{"formula": "cubic CoSe2", "sg": "Fd-3m", "xc": "PBEsol+DMFT", "maximum long-time d-shell magnetic moment in the paramagnetic phase [μ_B]": 0.101, "maximum short-time (τ = 0) d-shell moment [μ_B]": 1.360, "quasiparticle mass enhancement": 1.157}
{"formula": "rhombohedral CoCuAl5", "sg": "R3m", "case": "(11-20) facet, 4.2 Å film", "xc": "PBEsol+DMFT", "maximum long-time d-shell magnetic moment in the paramagnetic phase [μ_B]": 1.011, "maximum short-time (τ = 0) d-shell moment [μ_B]": 1.579, "quasiparticle mass enhancement": 2.816}
{"formula": "Mg2RuIn", "sg": "P63/mmc", "case": "(0001) surface, 4.2 Å film", "xc": "PBEsol+DMFT", "maximum long-time d-shell magnetic moment in the paramagnetic phase [μ_B]": 0.252, "maximum short-time (τ = 0) d-shell moment [μ_B]": 1.394, "quasiparticle mass enhancement": 1.187}
{"formula": "orthorhombic W2MoVO8", "sg": "Cmm2", "xc": "PBEsol+DMFT", "maximum long-time d-shell magnetic moment in the paramagnetic phase [μ_B]": 0.761, "maximum short-time (τ = 0) d-shell moment [μ_B]": 1.744, "quasiparticle mass enhancement": 1.631}
{"formula": "tetragonal MgCuAgTiS4", "sg": "I-4", "xc": "PBEsol+DMFT", "maximum long-time d-shell magnetic moment in the paramagnetic phase [μ_B]": 0.000, "maximum short-time (τ = 0) d-shell moment [μ_B]": 1.480}
{"formula": "rhombohedral Ru2Ir2Co", "sg": "R3m", "xc": "PBEsol+DMFT", "maximum long-time d-shell magnetic moment in the paramagnetic phase [μ_B]": 0.580, "maximum short-time (τ = 0) d-shell moment [μ_B]": 1.585, "quasiparticle mass enhancement": 1.454}
{"formula": "Ru4Au5", "sg": "I4/mmm", "xc": "PBEsol+DMFT", "maximum long-time d-shell magnetic moment in the paramagnetic phase [μ_B]": 0.324, "maximum short-time (τ = 0) d-shell moment [μ_B]": 1.621, "quasiparticle mass enhancement": 1.315}
{"formula": "tetragonal TaNiAl2", "sg": "P4/mmm", "xc": "PBEsol+DMFT", "maximum long-time d-shell magnetic moment in the paramagnetic phase [μ_B]": 0.040, "maximum short-time (τ = 0) d-shell moment [μ_B]": 0.917, "quasiparticle mass enhancement": 1.055}
{"formula": "tetragonal BaNi2SnSb", "sg": "P4/nmm", "xc": "PBEsol+DMFT", "maximum long-time d-shell magnetic moment in the paramagnetic phase [μ_B]": 0.131, "maximum short-time (τ = 0) d-shell moment [μ_B]": 0.965}
{"formula": "tetragonal Mo2CrWMn2Al2", "sg": "P-4m2", "xc": "PBEsol+DMFT", "maximum long-time d-shell magnetic moment in the paramagnetic phase [μ_B]": 1.626, "maximum short-time (τ = 0) d-shell moment [μ_B]": 2.516, "quasiparticle mass enhancement": 2.221}
{"formula": "W4Mn3Cr5Ge2Si2", "sg": "Fmm2", "xc": "PBEsol+DMFT", "maximum long-time d-shell magnetic moment in the paramagnetic phase [μ_B]": 1.385, "maximum short-time (τ = 0) d-shell moment [μ_B]": 2.350, "quasiparticle mass enhancement": 2.109}
{"formula": "WMo2VSe8", "sg": "P3m1", "case": "neutral Se vacancy (site 5 of 8), 36-atom cell", "xc": "PBEsol+DMFT", "maximum long-time d-shell magnetic moment in the paramagnetic phase [μ_B]": 0.595, "maximum short-time (τ = 0) d-shell moment [μ_B]": 1.877}
{"formula": "D03 Fe3Ge", "case": "(110) facet, 8.0 Å film", "xc": "PBEsol+DMFT", "maximum long-time d-shell magnetic moment in the paramagnetic phase [μ_B]": 2.510, "maximum short-time (τ = 0) d-shell moment [μ_B]": 2.735}
{"formula": "orthorhombic CoGe", "sg": "Pnma", "case": "(001) facet, 9.1 Å film", "xc": "PBEsol+DMFT", "maximum long-time d-shell magnetic moment in the paramagnetic phase [μ_B]": 0.284, "maximum short-time (τ = 0) d-shell moment [μ_B]": 1.399, "quasiparticle mass enhancement": 1.422}
{"formula": "TlSe-type InGaTe2", "case": "manganese at the indium position, 1 in 8", "xc": "PBEsol+DMFT", "maximum long-time d-shell magnetic moment in the paramagnetic phase [μ_B]": 4.913, "maximum short-time (τ = 0) d-shell moment [μ_B]": 4.923}
{"formula": "ZrTaCoSi2", "sg": "I-4m2", "case": "(100) surface, 3.8 Å film", "xc": "PBEsol+DMFT", "maximum long-time d-shell magnetic moment in the paramagnetic phase [μ_B]": 0.243, "maximum short-time (τ = 0) d-shell moment [μ_B]": 1.450, "quasiparticle mass enhancement": 1.168}
{"formula": "TaNi5", "sg": "P-1", "xc": "PBEsol+DMFT", "maximum long-time d-shell magnetic moment in the paramagnetic phase [μ_B]": 0.111, "maximum short-time (τ = 0) d-shell moment [μ_B]": 1.030, "quasiparticle mass enhancement": 1.478}
{"formula": "D03 Fe3Ga", "case": "aluminum at the iron position (next to 8 Fe), 1 in 24", "xc": "PBEsol+DMFT", "maximum long-time d-shell magnetic moment in the paramagnetic phase [μ_B]": 2.287, "maximum short-time (τ = 0) d-shell moment [μ_B]": 2.581}
{"formula": "orthorhombic YRhAuAg", "sg": "Pmmm", "case": "mercury at the gold position, 1 in 8", "xc": "PBEsol+DMFT", "maximum long-time d-shell magnetic moment in the paramagnetic phase [μ_B]": 0.037, "maximum short-time (τ = 0) d-shell moment [μ_B]": 1.141}
{"formula": "Cr2O3", "case": "(010)-oriented slab, about 8 Å thick, with Al for the outermost Cr", "xc": "PBEsol+DMFT", "maximum long-time d-shell magnetic moment in the paramagnetic phase [μ_B]": 2.910, "maximum short-time (τ = 0) d-shell moment [μ_B]": 3.049}
{"formula": "full-Heusler MnCo2Ge", "case": "sodium at the germanium position, 12.5% Na", "xc": "PBEsol+DMFT", "maximum long-time d-shell magnetic moment in the paramagnetic phase [μ_B]": 3.386, "maximum short-time (τ = 0) d-shell moment [μ_B]": 3.568}
{"formula": "gahnite (ZnAl2O4)", "case": "molybdenum at the aluminum position, 1 in 8", "xc": "PBEsol+DMFT", "maximum long-time d-shell magnetic moment in the paramagnetic phase [μ_B]": 2.800, "maximum short-time (τ = 0) d-shell moment [μ_B]": 2.958}
{"formula": "orthorhombic CoNiInSb", "sg": "Pmma", "case": "neutral cobalt-on-indium antisite, 32-atom cell", "xc": "PBEsol+DMFT", "maximum long-time d-shell magnetic moment in the paramagnetic phase [μ_B]": 1.634, "maximum short-time (τ = 0) d-shell moment [μ_B]": 1.913}
{"formula": "tetragonal RuPt", "sg": "P4/mmm", "case": "(110) facet, 5.7 Å film", "xc": "PBEsol+DMFT", "maximum long-time d-shell magnetic moment in the paramagnetic phase [μ_B]": 0.415, "maximum short-time (τ = 0) d-shell moment [μ_B]": 1.721, "quasiparticle mass enhancement": 1.280}